Calculated properties

When Bi₂FeRuO₆ in No. 146 (periodic 1/1 multilayer) is calculated with HSE06 (remark: doubtful), the theoretical energy gap is 0.00 eV.

When ordered Hf₀.₅Zr₀.₅Cl₄ in No. 3 (periodic 1/1 multilayer) is calculated with HSE06@PBE, the theoretical energy gap is 5.21 eV.

When ZnPbHg₂S₂Te₂ in No. 156 (periodic 1/1 multilayer) is calculated with B3PW91, the theoretical energy gap is 0.99 eV.

When SnPbSSe in No. 156 (periodic 1/1 multilayer) is calculated with vdW-DF-cx, the theoretical energy gap is 0.00 eV.

When HfSnO₄ in No. 14 is calculated with HSE06@PBE, the theoretical energy gap is 4.40 eV.

When NaLiNb2O6 in R3 (1 + 1 superlattice) is calculated with PBE, the theoretical energy gap is 3.24 eV.

When an atomically thin sheet of lead monoselenide is calculated with HSE06@PBE, the theoretical energy gap is 2.73 eV.

When an atomically thin sheet of tungsten(IV) telluride (double layer, 180° relative rotation, Te facing a hollow of the other layer) is calculated with LDA (VWN), the theoretical energy gap is 1.07 eV.

We ran PBEsol on HfCoNi in No. 74 (periodic 1/1 multilayer) and found that its theoretical energy gap is 0.00 eV.

When an atomically thin sheet of GeSb₂Se₄ (bilayer, parallel stacking, Se over Sb) is calculated with rev-vdW-DF2, the theoretical energy gap is 0.00 eV.

We ran LDA on TaWN in No. 160 (periodic 1/1 multilayer) and found that its theoretical energy gap is 0.00 eV.

We ran PBEsol on Cs₂SnPbCl₆ in No. 123 (periodic 1/1 multilayer) and found that its theoretical energy gap is 1.07 eV.

We ran vdW-DF-C09 on an atomically thin sheet of BiSbSe₃ and found that its theoretical energy gap is 0.80 eV.

We ran LAK on TiMo2RuC2 in Imm2 and found that its theoretical energy gap is 0.00 eV.

We ran PBEsol on IrPt in P-3m1 (4 + 4 superlattice) and found that its theoretical energy gap is 0.00 eV.

We ran PBE on AlGaN2 in Pmc21 (3 + 3 superlattice) and found that its theoretical energy gap is 2.74 eV.

We ran HSEsol on an atomically thin sheet of MoSTe (double layer, 180° relative rotation, S facing a hollow of the other layer) and found that its theoretical energy gap is 0.42 eV.

When lithium tetraselenophosphate in No. 121 is calculated with HSE06@PBE, the theoretical energy gap is 2.86 eV.

We ran r2SCAN on MgCdHgTe₃ in No. 44 and found that its theoretical energy gap is 1.01 eV.

We ran rVV10 on a sheet of LuTlPI (two layers, parallel, Tl over I) and found that its theoretical energy gap is 1.51 eV.

We ran HSE06+D3(BJ) on Na₆BiP in No. 187 (periodic 1/1 multilayer) and found that its theoretical energy gap is 0.36 eV.

When HfTiSi2 in Cmmm is calculated with vdW-DF2 (remark: doubtful: it relaxed to a cell whose proportions differ from the given one's by over 8%), the theoretical energy gap is 0.00 eV.

We ran RPBE on HfCo2Si in P4/mmm and found that its theoretical energy gap is 0.00 eV.

We ran PBE+D3(BJ) on AlInGa2SbAs3 in R3m (1 + 1 superlattice) and found that its theoretical energy gap is 0.00 eV.

We ran r2SCAN+D3(BJ) on an atomically thin sheet of SnSTe and found that its theoretical energy gap is 0.00 eV.

We ran PBE on ZnHgSTe in No. 156 and found that its theoretical energy gap is 0.00 eV.

We ran PBE on Ag₂CuAl in No. 123 and found that its theoretical energy gap is 0.00 eV.

We ran HSE06@PBE on K₂PtSeS in No. 59 (periodic 2/2 multilayer) and found that its theoretical energy gap is 2.10 eV.

When Sr₂SeSO₆ in No. 6 (periodic 1/1 multilayer) is calculated with PBE0@PBE, the theoretical energy gap is 5.99 eV.

When an atomically thin sheet of Bi₂SSe₂ (bilayer, parallel stacking, Se over Bi) is calculated with HSE06+D3(BJ), the theoretical energy gap is 1.08 eV.

When Hf₂S₂TeSe in No. 10 (periodic 2/2 multilayer) is calculated with HSE06, the theoretical energy gap is 0.00 eV.

When an atomically thin sheet of Ti₂Te₂P (180°-twisted bilayer, Te-on-Te stacking) is calculated with LDA, the theoretical energy gap is 0.00 eV.